DFT results

Compound  Space group  System  Functional  Lowest ω_opt(Γ) (< 0 if imaginary) [cm⁻¹]
CH7Ga3O  P-1, no. 2  P = 1.5 GPa  rVV10  28.71
Cu6Ni  C2/m, no. 12  -  EAM (force field)  106.2